Calculations on the reaction Si-F + HF → Si-F + HF of one molecule with one Si-F bond in F-doped silicon oxide (SiOF) with 7 at.% F (amorphous Si₃₆F₈O₆₈ model) (at one 1.58 Å bond picked for a low transition state, with the attacked Si bonded to F at 1.58, O at 1.60, O at 1.61 and O at 1.61 Å, and the leaving F to Si at 1.58 Å, the 2nd of 2 such, in the product) with r2SCAN+rVV10 (remark: the glass is a bond-switching model) yield a net Bader charge of the silicon atom under attack of 3.28 e and a partial charge (Bader) on the molecule's F of -0.85 e.

With r2SCAN+rVV10, we obtain for the reaction Si-N + H2 → Si-H + H-N of one molecule with one Si-N bond in amorphous Si₃₆N₂₂C₂₈H₅₄ (SiCN:H, [H] = 39 at.%) (at one 1.79 Å bond picked for a low transition state, with the attacked Si bonded to 1 N and 3 C, and the leaving N to 3 Si at angles of 106° and 115° to the bond, at the transition state) (remark: the glass is a bond-switching model; other bonds change too; the highest of 2 saddles) a net Bader charge of the silicon atom under attack of 2.78 e, a QTAIM charge of the leaving N atom of -2.04 e, a Bader charge q of the attacking H from the incoming molecule of -0.69 e and a net atomic charge of the transferred H from Bader analysis of 0.47 e.

With r2SCAN+rVV10, we obtain for the reaction Si-CH3 + CH3OH → Si-OCH3 + CH4 of one molecule with one Si-CH3 bond in methylated silica glass (SiCOH) with three Si atoms for every two methyl groups (simulation cell Si₂₇C₁₈O₄₅H₅₄) (pre-reaction complex at one representative 1.83 Å Si–C bond, attacked Si coordinated by 3 O and 1 C, leaving C by 3 H and 1 Si at 108°, 111° and 113° to that bond) (remark: the glass is a bond-switching model) a net Bader charge of the silicon atom under attack of 3.15 e, a QTAIM charge of the leaving C atom of -0.74 e, a partial charge (Bader) on the molecule's O of -1.16 e and a net atomic charge of the transferred H from Bader analysis of 0.59 e.

With r2SCAN+rVV10, we obtain for the reaction Si-N + HF → Si-F + H-N of one molecule with one Si-N bond in amorphous Si2N2O (at one 1.73 Å bond picked for a low transition state, with the attacked Si bonded to 3 O and 1 N, and the leaving N to 3 Si at angles of 116° and 123° to the bond, with the molecule beside it, before it reacts) (remark: a learned potential made the glass) a net Bader charge of the silicon atom under attack of 3.23 e, a QTAIM charge of the leaving N atom of -2.32 e, a partial charge (Bader) on the molecule's F of -0.80 e and a net atomic charge of the transferred H from Bader analysis of 0.69 e.

Calculations on the reaction Si-H + HBr → Si-Br + H2 of one molecule with one Si-H bond in hydrogenated amorphous silicon nitride (a-SiN:H, 20 at.% H, Si₄₄N₆₂H₂₆ supercell) (at one 1.48 Å bond picked for a low transition state, with the attacked Si bonded to H at 1.48, N at 1.72, N at 1.73 and N at 1.75 Å, and the leaving H to 1 Si, with the molecule beside it, before it reacts) with r2SCAN+rVV10 (remark: the glass is a bond-switching model) yield a net Bader charge of the silicon atom under attack of 3.00 e, a QTAIM charge of the leaving H atom of -0.67 e, a partial charge (Bader) on the molecule's Br of -0.29 e and a net atomic charge of the transferred H from Bader analysis of 0.23 e.

With r2SCAN+rVV10, we obtain for the reaction Si-C + NH3 → Si-NH2 + H-C of one molecule with one Si-C bond in a-SiC:H with 42 at.% H (modeled as Si₄₀C₄₄H₆₀) (at one 1.9 Å bond picked as typical, with the attacked Si bonded to 4 C, and the leaving C to 2 H and 2 Si at angles of 106°, 108° and 109° to the bond, before the molecule comes) (remark: the glass is a bond-switching model) a net Bader charge of the silicon atom under attack of 2.76 e and a QTAIM charge of the leaving C atom of -1.39 e.

With r2SCAN+rVV10, we obtain for the reaction Si-N + H2O → Si-OH + H-N of one molecule with one Si-N bond in SiN:H (Si-rich, amorphous, H content 13 at.%, model Si₅₂N₅₆H₁₆) (at one 1.78 Å bond picked for a low transition state, with the attacked Si bonded to 3 N and 1 Si, and the leaving N to 3 Si at angles of 103° and 113° to the bond, in the product) (remark: the glass is a bond-switching model) a net Bader charge of the silicon atom under attack of 2.54 e, a QTAIM charge of the leaving N atom of -2.00 e, a partial charge (Bader) on the molecule's O of -1.45 e and a net atomic charge of the transferred H from Bader analysis of 0.46 e.

With r2SCAN+rVV10, we obtain for the reaction Si-C + HF → Si-F + H-C of one molecule with one Si-C bond in amorphous silicon oxycarbide with 9% C and no H (modelled as Si42C10O64) (at one 1.89 Å bond picked as typical, with the attacked Si bonded to 2 O and 2 C, and the leaving C to 4 Si at angles of 84°, 103° and 112° to the bond, at the transition state) (remark: the glass is a bond-switching model) a net Bader charge of the silicon atom under attack of 3.05 e, a QTAIM charge of the leaving C atom of -2.48 e, a partial charge (Bader) on the molecule's F of -0.79 e and a net atomic charge of the transferred H from Bader analysis of 0.42 e.

With r2SCAN+rVV10, we obtain for the reaction Si-O + H2 → Si-H + H-O of one molecule with one Si-O bond in amorphous SiOCN containing 11 atomic percent hydrogen (modeled as Si₄₀O₄₀N₁₈C₁₀H₁₄) (at one 1.63 Å bond picked as typical, with the attacked Si bonded to 2 O, 1 N and 1 C, and the leaving O to 2 Si at an angle of 126° to the bond, before the molecule comes) (remark: the glass is a bond-switching model) a net Bader charge of the silicon atom under attack of 3.05 e and a QTAIM charge of the leaving O atom of -1.64 e.

Calculations on the reaction Si-OH + H2 → Si-H + H2O of one molecule with one Si-OH bond in amorphous SiO2 with one OH group to six Si (modelled as Si36O75H6) (at one 1.62 Å bond picked for a low transition state, with the attacked Si bonded to 4 O, and the leaving O to 1 H and 1 Si at an angle of 118° to the bond, before the molecule comes) with r2SCAN+rVV10 (remark: the glass is a bond-switching model) yield a net Bader charge of the silicon atom under attack of 3.25 e and a QTAIM charge of the leaving O atom of -1.46 e.

With r2SCAN+rVV10, we obtain for the reaction Si-O + H2S → Si-SH + H-O of one molecule with one Si-O bond in SiO₂ in the amorphous state (prior to gas exposure, at one typical 1.62 Å bond between the Si to be attacked (bound to 4 O) and the leaving O (bound to 2 Si, bond angle 128°)) (remark: a learned potential made the glass) a net Bader charge of the silicon atom under attack of 3.27 e and a QTAIM charge of the leaving O atom of -1.63 e.

Calculations on the reaction Si-O + HBr → Si-Br + H-O of one molecule with one Si-O bond in amorphous organosilicate dielectric (SiCOH) with a CH₂ bridge fraction of 0.25 (model composition Si₃₂C₁₆O₄₈H₃₂) (at one 1.63 Å bond picked for a low transition state, with the attacked Si bonded to 3 O and 1 C, and the leaving O to 2 Si at an angle of 130° to the bond, before the molecule comes) with r2SCAN+rVV10 (remark: the glass is a bond-switching model) yield a net Bader charge of the silicon atom under attack of 3.15 e and a QTAIM charge of the leaving O atom of -1.63 e.